Computed values

When a surface Mo atom (bonded to 2 O and 10 Mo, and to C of the adsorbate; 1.0 Å below the adsorbate-free surface's top heavy atom) beside reacted GaEt3 (split into C4H10Ga (on O) and C2H5 (on Mo)) on (110) surface of molybdenum with a 2×1 superstructure of oxygen in threefold hollows at half-monolayer coverage (at a coverage of 0.89/nm²) is calculated with r2SCAN on r2SCAN+rVV10 geometries (remark: other products may be lower), the Bader effective charge of molybdenum in the ground state is 0.70 e and the QTAIM charge of Mo in the presence of the core hole, including the hole's charge is 0.24 e.